First-principles data

Calculations on NaGdTe2 (space group R-3m) with r2SCAN+rVV10 yield a Curie Weiss temperature of -8.5 K.
Calculations on FeO₈P₂W (space group #11) with r2SCAN+U yield a Curie Weiss temperature of -36 K.